DFT results

According to r²SCAN+rVV10, C15H9BrN2O3S (P-1) has a shortest C–H bond length of 1.08 Å, a shortest C–O bond length of 1.22 Å, a shortest O–N bond length of 1.22 Å, a shortest C–N bond length of 1.30 Å, a distance between nearest carbon atoms of 1.38 Å and a shortest C–S bond length of 1.72 Å.